{"formula": "Cs2AgF3", "sg": "Immm", "case": "temperature: 300", "xc": "PET-OMAD, anharmonic (SCPH) (on a structure that the potential relaxed and DFT didn't)", "MLIP-based SCPH lowest static phonon frequency of the superlattice at room temperature [cm^-1]": 8, "SCPH static frequency of the lowest cell-doubling phonon at room temperature with an MLIP [cm^-1]": 8, "anharmonicity measure σ^A at room temperature (SCPH, MLIP)": 0.46, "vibrational contribution to the free energy at room temperature by SCPH with a machine-learned force field (MLFF) [meV/atom]": -58.6, "minimum T with no imaginary phonon modes (SCPH + MLIP) [K]": 0.0}
{"formula": "Mg5Ga3", "sg": "C2/m", "xc": "r2SCAN, for the best-conducting or the mean polarisation", "energy of the lowest-lying plasmon mode for the most conducting or the mean polarization [eV]": 13.00}
{"formula": "CaIn2SnO6", "sg": "R3", "xc": "HSE06", "volume [Å^3/atom]": 13}
{"formula": "Li8TeO6", "sg": "R-3", "xc": "HSE06", "calculated direct band gap [eV]": 3.72}
{"formula": "Nb4CuSn2B", "sg": "I4/mcm", "xc": "PBEsol", "net spin moment [μ_B/atom]": 0.0}
{"formula": "TbZrSb", "sg": "I4/mmm", "xc": "r2SCAN", "remark": "4f moments left out; the magnetic order is undecided", "net spin moment [μ_B/atom]": 0.1}
{"formula": "Ti3SiC2", "sg": "P6_3/mmc", "xc": "PBEsol", "mean linear thermal expansion coefficient at room temperature (full QHA, PBEsol) [×10⁻⁶ K⁻¹]": 7.0, "fraction of the positive thermal expansion canceled by negative-Grüneisen modes at room temperature (PBEsol) [%]": 0.0, "PBEsol thermal expansion mismatch with 8 × 10⁻⁶/K (average linear coefficient from 300 to 1000 K) [×10⁻⁶ K⁻¹]": 0.2, "experimental value": "linear thermal expansion coefficient = 8.9 10⁻⁶/K (323 to 1473 K)"}
{"formula": "BeNF7", "sg": "Cmc21", "xc": "r2SCAN+rVV10", "mass per unit volume [g/cc]": 2.42, "energy relative to the most stable decomposition products [meV/atom]": 16, "E_coh [eV atom⁻¹]": 3.07}
{"formula": "ZnBN", "sg": "P-6m2", "xc": "r2SCAN+rVV10", "lowest plasma energy Ep over electric-field directions [eV]": 3.20, "flat-surface solar absorptance [%]": 48, "localised surface plasmon Q factor (−ε1/ε2) for 633 nm light": 0.00, "reflectance (633 nm) [%]": 4}
{"formula": "BiScKr2F6", "sg": "Fm-3m", "xc": "an optimally tuned hybrid (PBE-based)", "tuned SR EXX fraction [%]": 60.0, "spatial spread of the Wannier orbital on which the hybrid functional is tuned [Å²]": 1.27}
{"formula": "RuOsGe3", "sg": "Pbcn", "case": "gap: HSE06, wavelength: 589, thickness: 500", "xc": "r2SCAN+rVV10 with independent particles and HSE06's gap, at long wavelengths", "static refractive index in the independent-particle approximation": 4.43, "independent-particle birefringence Δn in the long-wavelength limit": 0.209}
{"formula": "CuBe2B", "sg": "Fm-3m", "xc": "r2SCAN", "formation energy per atom [eV atom⁻¹]": 0.3}
{"formula": "LiBaLuS3", "sg": "C2/m", "xc": "DD-r2SCANH with spin-orbit coupling", "difference between the lowest direct and fundamental band gaps (E_dir − Eg) in DD-r2SCANH [eV]": 0.23}
{"formula": "LiCuZrS3", "sg": "P2_1/m", "xc": "r2SCAN, of the electrons alone, at long wavelengths", "birefringence δ": 0.595, "index of refraction": 2.741}
{"formula": "L12-ordered CuAu3", "xc": "r2SCAN", "calculated Eg [eV]": 0.0, "experimental value": "band gap = 0 eV (ordered L1_2, metallic, no gap)"}
{"formula": "TiAu4", "sg": "I4/m", "xc": "r2SCAN", "volume [Å^3/atom]": 17}